{"compound": "WCl₆* → WCl₅* + Cl* over Si-terminated tetragonal WSi₂(112) in the presence of 4.8 CH₃ per nm²", "system": "1.24 nm² cell", "method": "harmonic transition-state theory on RPBE//rev-vdW-DF2", "remark": "the barrier may be too high, as the path starts above the reactants' lowest state; the layer rearranges into a higher form than its reference, and a lower one may exist; any barrier to entering the layer is left out", "log10 of the reactive sticking probability at 300 °C, assuming no blocking by the layer": -11.2}
{"compound": "the reaction Ti(N(CH3)2)2Cl2* → Ti(CH3NCH2)(N(CH3)2)Cl2* + H* on Si-terminated C54-TiSi2(111) precovered with 7.3 CH3 per nm²", "system": "1.36 nm² cell", "method": "harmonic transition-state theory on RPBE//rev-vdW-DF2", "remark": "the layer has a lower arrangement that the search missed; the surface itself rearranges; counts from the reactant's rearranged layer; may include a further rebuilding of the surface; may be too fast, as any rise to the separated fragments isn't counted", "log10 of the reactive sticking probability at 300 °C, assuming no blocking by the layer": -26.7}
{"compound": "CH₃CH₂I* → CH₃CHI* + H* on Ir(111) precovered with 1.9 hfac nm⁻²", "system": "1.61 nm² cell, hfac: hexafluoroacetylacetonate", "method": "harmonic transition-state theory on rev-vdW-DF2", "remark": "this method missed its lab check on clean surfaces' barriers; any barrier to entering the layer is left out", "log10 of the reactive sticking probability at 300 °C, assuming no blocking by the layer": -0.3}
{"compound": "reaction Mo(CH2CHCH2)Cp(CO)2* → MoCp(CO)2* + CH2CHCH2* on Mo(321) precovered with 1.8 CH2CHCH2 per nm²", "system": "1.67 nm² cell", "method": "harmonic transition-state theory on RPBE//rev-vdW-DF2", "remark": "the barrier may be far too high, as the path may not begin at the reactant's lowest pose; the layer rearranges into a higher form than its reference, and a lower one may exist; the search may have missed a lower arrangement of the layer; the saddle is mainly another motion than the bond's breaking; may be too fast, as any rise to the separated fragments isn't counted", "log10 of the reactive sticking probability at 300 °C, assuming no blocking by the layer": -1.5}
{"compound": "HCOOH* dissociation to HCOO* + H* on CH₃/Ru(0001) with 5.9 CH₃ species/nm²", "system": "1.02 nm² cell", "method": "harmonic transition-state theory on r²SCAN+rVV10//rev-vdW-DF2", "remark": "the same calculation in rev-vdW-DF2 missed its lab check on clean surfaces' barriers; any barrier to entering the layer is left out", "log10 of the reactive sticking probability at 300 °C, assuming no blocking by the layer": 0.0}
{"compound": "RhCl₃* dissociation to RhCl₂* + Cl* on C₂H₅/Rh(111) with 5.0 C₂H₅ species/nm²", "system": "1.01 nm² cell", "method": "harmonic transition-state theory on RPBE//rev-vdW-DF2", "remark": "no saddle, and the path may rise further; may be too fast, as any rise to the separated fragments isn't counted", "log10 of the reactive sticking probability at 300 °C, assuming no blocking by the layer": 0.0}
{"compound": "MoF₅(ads) → MoF₄(ads) + F(ads) on Si-terminated Mo₃Si(110) at an F precoverage of 14.8 nm⁻²", "system": "1.35 nm² cell", "method": "harmonic transition-state theory on RPBE//rev-vdW-DF2", "remark": "the layer has a lower arrangement that the search missed; the surface itself rearranges; the layer rearranges into a higher form than its reference, and a lower one may exist; may include a further rebuilding of the surface; only an estimate, as no saddle converged; may be too fast, as any rise to the separated fragments isn't counted", "log10 of the reactive sticking probability at 300 °C, assuming no blocking by the layer": -30.4}
{"compound": "reaction Ru(Me-amd)2(CO)2* → Ru(CH3NC(CH3)NCH2)(Me-amd)(CO)2* + H* on Al-terminated RuAl(100) precovered with 1.9 Me-amd per nm²", "system": "1.61 nm² cell, Me-amd: N,N'-dimethylacetamidinate", "method": "harmonic transition-state theory on rev-vdW-DF2", "remark": "this method missed its lab check on clean surfaces' barriers; any barrier to entering the layer is left out; may be too fast, as any rise to the separated fragments isn't counted", "log10 of the reactive sticking probability at 300 °C, assuming no blocking by the layer": -2.6}
{"compound": "the reaction CoCp2* → Co(Cp)* + (Cp)* on Co/Si-terminated CoSi(100) precovered with 20.5 Co per nm²", "system": "1.56 nm² cell", "method": "harmonic transition-state theory on rev-vdW-DF2", "remark": "this method missed its lab check on clean surfaces' barriers; the path may rise further; only an estimate, as no saddle converged; may be too fast, as any rise to the separated fragments isn't counted", "base-10 logarithm of the reactive sticking coefficient at 300 °C": 0.0}
{"compound": "reaction AlH(CH₃)₂* → AlH(CH₃)* + CH₃* on Al-terminated θ-CuAl₂(001) precovered with 2.2 hfac per nm²", "system": "1.83 nm² cell, hfac: hexafluoroacetylacetonate", "method": "harmonic transition-state theory on r²SCAN+rVV10//rev-vdW-DF2", "remark": "the same calculation in rev-vdW-DF2 missed its lab check on clean surfaces' barriers; counts from the reactant's rearranged layer; the search may have missed a lower arrangement of the layer", "log10 of the reactive sticking probability at 300 °C, assuming no blocking by the layer": 0.0}
{"compound": "reaction SiH3CH3* → CH3* + SiH3* on Si-terminated NbSi2(10-12) precovered with 7.8 CH3 per nm²", "system": "1.53 nm² cell", "method": "harmonic transition-state theory on optB88-vdW//rev-vdW-DF2", "remark": "the same calculation in rev-vdW-DF2 missed its lab check on clean surfaces' barriers; the barrier may be far too high, as the path may not begin at the reactant's lowest pose; the surface itself rearranges; the layer rearranges into a higher form than its reference, and a lower one may exist; may include a further rebuilding of the surface; only an estimate, as no saddle converged", "log10 of the reactive sticking probability at 300 °C, assuming no blocking by the layer": -17.2}
{"compound": "the reaction Al(CH3)2Cl* → Al(CH3)2* + Cl* on Al-terminated Al3Ti(110) precovered with 6.4 I per nm²", "system": "1.4 nm² cell", "method": "harmonic transition-state theory on RPBE//rev-vdW-DF2", "remark": "the layer has a lower arrangement that the search missed; the saddle has no imaginary mode on a rigid slab; the surface itself rearranges; counts from the reactant's rearranged layer; the top may be too high, as its layer is in a higher form than the reactant's; may be too fast, as any rise to the separated fragments isn't counted", "log10 of the reactive sticking probability at 300 °C, assuming no blocking by the layer": -19.3}